DFT results

Q: What does RPBE give for Pr13In4As10 in Immm, No. 71?
A: The RPBE adsorption energy of H is -0.41 eV.

Task: estimate the TASK result for SrLaMgTaO6 in Pc, No. 7.
Answer: calculated Eg,dir^TASK − Eg,fund^TASK 0.00 eV

Task: estimate the the study of doping limits (r2SCAN, against HSE06's band edges) result for Ag2InAlO4 in P-3m1.
Answer: n-type dopability limit below the conduction-band minimum (CBM) 0.45 eV and EF − EV at the p-type doping limit -0.55 eV

Task: estimate the DFT (r2SCAN) result for a CrB-type ZrAl(130) slab.
Answer: surface energy γ 1.90 J m⁻²

Task: estimate the r2SCAN+rVV10 result for a vanadyl arsenate(20-1) slab in P21/c, No. 14.
Answer: surface energy γ 0.78 J m⁻²

Q: What does r2SCAN+rVV10 give for a half-Heusler ZrPdGe(100) slab?
A: The surface energy γ is 2.00 J m⁻².

Task: estimate the DFT (LDA) result for Pd3Pt3BeSb2 in P-62m.
Answer: ΔHf -0.45 eV per atom

Q: What does DFT (r2SCAN) give for HfPSe in P4/nmm, No. 129?
A: The bulk modulus B0 is 40 GPa.

Q: What does DFT (r2SCAN) give for LiDyOF2 in Cmcm, No. 63?
A: The atomic volume is 11.6 A^3/atom.

Q: What does r2SCANh give for Zn7Be24SnTe32 in P-43m, No. 215?
A: The magnetization M is 0.00 μB/atom.

Task: estimate the DFT (r2SCAN) result for the (001) surface of Ta2W4PdAu in Pmma.
Answer: surface energy γ 1.74 J m⁻²

Q: What does r2SCAN+rVV10 give for an In2SnSe(110) slab in I-42d, No. 122?
A: The surface energy γ is 0.49 J m⁻².

Task: estimate the DFT (r2SCAN) result for the neutral O vacancy in BiRe2O6 in C2/c, No. 15.
Answer: vacancy-induced change in total magnetic moment 0.12 μB

Q: What does DFT (r2SCAN) give for Zn5InTe6 in R3m, No. 160?
A: The bulk modulus B0 is 44 GPa.

Task: estimate the DFT (r2SCAN) result for the (110) surface of NiPt5GaAl in P4/mmm.
Answer: vacuum work function 4.94 eV

Q: What does DFT (r2SCAN) give for YScS3 in Pnma, No. 62?
A: The ion-clamped dielectric constant (r²SCAN) is 7.28.

Task: estimate the DFT (r2SCAN) result for LiBaBO3 in P213.
Answer: bulk modulus B0 51 GPa

Task: estimate the r2SCAN+rVV10 result for Y2OsI2 in R-3m, No. 166.
Answer: ΔHf -0.77 eV per atom

Task: estimate the r2SCAN+U result for MgHfO3 in R3c.
Answer: bulk modulus B0 172 GPa

Experimentally, CsVO3 (Pbcm) has an optical gap of 3.4 eV (absorption edge, approximate).
Task: estimate the evGW0 result for cesium metavanadate in Pbcm, No. 57.
Answer: calculated bandgap energy 6.27 eV

Task: estimate the DFT (r2SCAN) result for Na2HgCd2Te4 in C2/c, No. 15.
Answer: shear modulus μ 11 GPa and Young's modulus (Y) 29 GPa

Task: estimate the DFT (r2SCAN) result for a LiNiAl2(110) slab in P4/mmm, No. 123 (spin polarization neglected).
Answer: vacuum work function 4.03 eV

Task: estimate the r2SCAN+rVV10 result for Ca4PdO5 in I4/m, No. 87 (spin polarization neglected).
Answer: atomic volume 13.1 A^3/atom

Q: What does the study of doping limits (r2SCAN+rVV10, against HSE06's band edges) give for Ba5Sr3Ca8Si8 in Pm, No. 6?
A: The n-type dopability limit below the conduction-band minimum (CBM) is -0.79 eV.